First-principles data

According to r2SCAN, AlN (P63mc) with Se on 6.25% of the N sites (3.0×10²¹ cm⁻³) (periodic array of neutral dopants, at the undoped r2SCAN lattice, no spin-orbit coupling) (remark: not checked against measurements; the structure may be peculiar to so small a cell; one dopant per cell can't show mixed charge states) has a number of free carriers per dopant atom in the host bands of 0.00.